Calculated properties

Ca2Pd3PtSi4 (P-4m2)
functional: r2SCAN meta-GGA
states at the Fermi level per eV per atom of its element (Ca 3d): 0.36
states at the Fermi level per eV per atom of its element (Pd 4d): 0.23
states at the Fermi level per eV per atom of its element (Pt 5d): 0.45
states at the Fermi level per eV per atom of its element (Si 3p): 0.43

intermetallic ScRuPdZn (Pmmm, no. 47)
functional: r2SCAN meta-GGA
states at the Fermi level per eV per atom of its element (Sc 3d): 0.24
states at the Fermi level per eV per atom of its element (Ru 4d): 0.66
states at the Fermi level per eV per atom of its element (Pd 4d): 0.11
states at the Fermi level per eV per atom of its element (Zn 3d): 0.015

Ca3ScAl8 (P3m1)
functional: r2SCAN meta-GGA
states at the Fermi level per eV per atom of its element (Ca 3d): 0.44
states at the Fermi level per eV per atom of its element (Sc 3d): 1.07
states at the Fermi level per eV per atom of its element (Al 3p): 0.31

FeNi₂InN (iron nickel indium nitride) (P4/mmm, no. 123)
functional: r2SCAN meta-GGA
states at the Fermi level per eV per atom of its element (Fe 3d): 0.36
states at the Fermi level per eV per atom of its element (Ni 3d): 0.21
states at the Fermi level per eV per atom of its element (In 5s): 0.041
states at the Fermi level per eV per atom of its element (In 5p): 0.062
states at the Fermi level per eV per atom of its element (N 2p): 0.077